SrAg3Au (No. 107) / DFT-r2SCAN / ρλ along the worst axis: 18.1 ×10⁻¹⁶ Ω m²
FeTaTe2 (No. 14) / r²SCAN+rVV10 / ρλ along the worst axis: 227 ×10⁻¹⁶ Ω m² / transport spin polarisation: 89 %